Calculated properties

Within r2SCAN, a neutral Y vacancy in YRh4Ga2Al in R-3m (32-atom cell) is found to have an average displacement of first-nearest-neighbor atoms away from the defect site of -0.104 angstrom and a largest atomic shift in the host crystal of 0.173 angstrom.

Neutral antisite Zn on the Au sublattice (Zn_Au) (5-fold site) in Ca3Au4Zn7 in P-1, no. 2 (28 atoms per supercell) was studied in r2SCAN, where its average displacement of first-nearest-neighbor atoms away from the defect site equals -0.043 angstrom and its largest atomic shift in the host crystal equals 0.072 angstrom.

Within PBEsol, a neutral Cu vacancy defect (Vac_Cu) in Cu2MnGaSe4 in I-42m, no. 121 (32 atoms per supercell) is found to have an average displacement of first-nearest-neighbor atoms away from the defect site of -0.099 angstrom and a largest atomic shift in the host crystal of 0.101 angstrom.

Neutral antisite Y on the Bi sublattice (Y_Bi) in Y5Bi4Te in I4/m, no. 87 (30 atoms per supercell) was studied in r2SCAN, where its average displacement of first-nearest-neighbor atoms away from the defect site equals 0.101 angstrom and its largest atomic shift in the host crystal equals 0.639 angstrom.

A neutral Sb vacancy defect (Vac_Sb) (site 1 of 2) in Al6PAs3Sb2 in Pm, no. 6 (24 atoms per supercell) was studied in r2SCAN, where its average displacement of first-nearest-neighbor atoms away from the defect site equals -0.219 angstrom and its largest atomic shift in the host crystal equals 0.333 angstrom.

Within r2SCAN, a neutral Li-on-Cd antisite (site 3 of 3) in RbLiCd3O4 in Cm (27-atom cell) is found to have an average displacement of first-nearest-neighbor atoms away from the defect site of -0.050 angstrom and a largest atomic shift in the host crystal of 0.252 angstrom.

Within r2SCAN, a neutral Zr vacancy in Zr4IrGa in I422 (24-atom cell) is found to have an average displacement of first-nearest-neighbor atoms away from the defect site of -0.057 angstrom and a largest atomic shift in the host crystal of 0.986 angstrom.

Within r2SCAN, a neutral Ta vacancy (site 2 of 4) in Ta8Nb2C5 in P-1 (30-atom cell) is found to have an average displacement of first-nearest-neighbor atoms away from the defect site of 0.074 angstrom and a largest atomic shift in the host crystal of 0.079 angstrom.

A neutral Sn vacancy in SnGe10Si in P3m1 (48-atom cell) was studied in r2SCAN, where its average displacement of first-nearest-neighbor atoms away from the defect site equals -0.457 angstrom and its largest atomic shift in the host crystal equals 0.601 angstrom.

Within PBEsol, neutral antisite Pt on the Ga sublattice (Pt_Ga) (site 1 of 3) in Y2RuPt3Ga4 in P-4m2, no. 115 (30 atoms per supercell) is found to have an average displacement of first-nearest-neighbor atoms away from the defect site of 0.127 angstrom and a largest atomic shift in the host crystal of 0.157 angstrom.

Neutral antisite Ni on the As sublattice (Ni_As) in NiBiAsO5 in P-1, no. 2 (32 atoms per supercell) was studied in r2SCAN, where its average displacement of first-nearest-neighbor atoms away from the defect site equals 0.114 angstrom and its largest atomic shift in the host crystal equals 0.242 angstrom.

Within r2SCAN, a neutral Mg vacancy defect (Vac_Mg) in MgSc2In in Fm-3m, no. 225 (32 atoms per supercell) is found to have an average displacement of first-nearest-neighbor atoms away from the defect site of -0.108 angstrom and a largest atomic shift in the host crystal of 0.108 angstrom.

Within r2SCAN, a neutral Si vacancy defect (Vac_Si) (site 1 of 3) in TiSi5C6 in R3, no. 146 (48 atoms per supercell) is found to have an average displacement of first-nearest-neighbor atoms away from the defect site of 0.222 angstrom and a largest atomic shift in the host crystal of 0.265 angstrom.

Within r2SCAN, neutral antisite Cr on the vanadium sublattice (Cr_V) (next to 4 Cr, 1 Mn and 9 V) in V4CrMn in P4/mmm, no. 123 (24 atoms per supercell) is found to have an average displacement of first-nearest-neighbor atoms away from the defect site of -0.013 angstrom and a largest atomic shift in the host crystal of 0.026 angstrom.

A neutral Zn vacancy defect (Vac_Zn) in Sc3Cu2Zn3 in P-62m, no. 189 (24 atoms per supercell) was studied in r2SCAN, where its average displacement of first-nearest-neighbor atoms away from the defect site equals 0.013 angstrom and its largest atomic shift in the host crystal equals 0.249 angstrom.

Within r2SCAN, a neutral Ag vacancy (next to 6 Ag and 6 In) in Ag5In4 in P-1 (36-atom cell) is found to have an average displacement of first-nearest-neighbor atoms away from the defect site of -0.032 angstrom and a largest atomic shift in the host crystal of 0.293 angstrom.

Neutral antisite Mn on the Ir sublattice (Mn_Ir) in MnIr3 in Pm-3m, no. 221 (32 atoms per supercell) was studied in PBEsol (remark: doubtful), where its average displacement of first-nearest-neighbor atoms away from the defect site equals -0.025 angstrom and its largest atomic shift in the host crystal equals 0.038 angstrom.

A neutral La vacancy defect (Vac_La) (next to 1 Ge, 2 S and 3 Te) in La6Ge2Te3S in P-1, no. 2 (36 atoms per supercell) was studied in r2SCAN, where its average displacement of first-nearest-neighbor atoms away from the defect site equals 0.100 angstrom and its largest atomic shift in the host crystal equals 0.218 angstrom.

A neutral Rb vacancy defect (Vac_Rb) in Rb2ScInBr6 in R-3, no. 148 (30 atoms per supercell) was studied in HSE06, where its average displacement of first-nearest-neighbor atoms away from the defect site equals 0.221 angstrom and its largest atomic shift in the host crystal equals 0.491 angstrom.

Within r2SCAN, a neutral Cu vacancy defect (Vac_Cu) in Ti2PtCu in P4/mmm, no. 123 (32 atoms per supercell) is found to have an average displacement of first-nearest-neighbor atoms away from the defect site of -0.028 angstrom and a largest atomic shift in the host crystal of 0.074 angstrom.

Within r2SCAN, a neutral P vacancy defect (Vac_P) (site 2 of 4) in GaAlB2P4 in Pm, no. 6 (64 atoms per supercell) is found to have an average displacement of first-nearest-neighbor atoms away from the defect site of 0.191 angstrom and a largest atomic shift in the host crystal of 0.447 angstrom.

A neutral C vacancy defect (Vac_C) (next to 4 Al and 2 Hf) in HfAlC2 in P4/mmm, no. 123 (32 atoms per supercell) was studied in r2SCAN, where its average displacement of first-nearest-neighbor atoms away from the defect site equals 0.233 angstrom and its largest atomic shift in the host crystal equals 0.280 angstrom.

Within r2SCAN, a neutral Ta vacancy defect (Vac_Ta) (next to 5 Si, 4 Ta and 6 Ti) in Ti5Ta5Si6 in Amm2, no. 38 (32 atoms per supercell) is found to have an average displacement of first-nearest-neighbor atoms away from the defect site of 0.016 angstrom and a largest atomic shift in the host crystal of 0.225 angstrom.

A neutral Si vacancy defect (Vac_Si) (site 4 of 5) in MoSi5C6 in P3m1, no. 156 (48 atoms per supercell) was studied in r2SCAN, where its average displacement of first-nearest-neighbor atoms away from the defect site equals 0.221 angstrom and its largest atomic shift in the host crystal equals 0.257 angstrom.